First-principles data

DD-PBE0 on HSE06 geometries predicts that Hg at the Sn position (Hg(Sn)) in rutile tin dioxide (charge 0, spin 1, about D2h symmetry, nucleus: Sn with 6 O at 2.05 to 2.07 Å, 3.75 Å from the atom with the most spin, mean of 4 alike) (remark: the isotropic part lacks core polarization) has a Fermi contact term of the ¹¹⁹Sn hyperfine interaction of 52.8 MHz and a ¹¹⁹Sn dipolar hyperfine coupling T (A∥ = a_iso + 2T) of -1.59 MHz.